polar orthorhombic (Pca21) Hf0.5Zr0.5O2 with La on 12.5% of the cation sites and compensating vacancies on 3.12% of the O sites (clamped to the polar phase's (001) plane at +2% biaxial strain, in its own lowest orientation, one quasi-random Hf14Zr14La4O62 cell) was studied in r²SCAN+rVV10 (remark: the best-oriented polar phase is strongly distorted), where its effective coordination number of La equals 7.1, its mean bond length of La equals 2.441 Å, its effective coordination number of Hf equals 6.4, its mean bond length of Hf equals 2.137 Å, its effective coordination number of Zr equals 6.1 and its mean bond length of Zr equals 2.136 Å. Within r²SCAN+rVV10, polar Pca2₁ ZrO2 containing La on 6.25% of cation sites together with compensating O-site vacancies on 1.56% of O sites (coherent with the (001) plane of the polar phase at -2% biaxial strain, in its own most stable orientation, one SQS supercell (Zr30La2O63)) is found to have an effective coordination number of La of 6.5, a mean bond length of La of 2.395 Å, an effective coordination number of Zr of 6.6, a mean bond length of Zr of 2.142 Å, an effective coordination number of O of 3.3 and a mean bond length of O of 2.146 Å.